Calculated properties

Within DFT (LDA), $\mathrm{C_{i}}$[0] in hexagonal MoN [No. 194] (32-atom supercell, N-rich conditions) (remark: doubtful: it includes the strain energy of another functional's geometry) is found to have a defect formation energy of 3.4 eV.